[DFT (PBEsol)] monoclinic hafnium oxide (P2₁/c), substitutional vanadium impurity at the Hf site, q = +1: minimum vanadium–oxygen separation r_min = 1.77 angstrom, bond-stretching force constant k between V and its nearest O neighbor = 13.8 eV/Å², V–O distance to the 2nd nearest O atom = 1.81 angstrom, V–O stretching force constant for the 2nd nearest O atom = 8.8 eV/Å², interatomic distance r(V–O) to the 3rd closest O atom = 1.96 angstrom, k_stretch(V–O) for the 3rd nearest O = 3.2 eV/Å²